When Tb₇HfS₁₂ [Pnnm] is calculated with r2SCAN+rVV10, the bulk modulus is 88 GPa.
When Li₂YAg₂Te₄ [P-3m1] is calculated with r2SCAN+D4, the bulk modulus is 35 GPa.
We ran r²SCAN on Hf₈ReOs₇ [Pm-3m] and found that its bulk modulus is 234 GPa.
We ran r²SCAN on MoRe₄B₃ [Cmcm] and found that its bulk modulus is 365 GPa.